Calculated properties

At the LDA level, ordered Al0.125Ga0.875N [P3m1] (remark: doubtful: it includes the strain energy of another functional's geometry) shows an energy of mixing from AlN and GaN in the P63mc structure of 1.997 meV/atom.
At the HSE06 level, ordered Al0.75Ga0.25N [Cm] (remark: doubtful: it includes the strain energy of another functional's geometry) shows an energy of mixing from AlN and GaN in the P63mc structure of 5.056 meV/atom.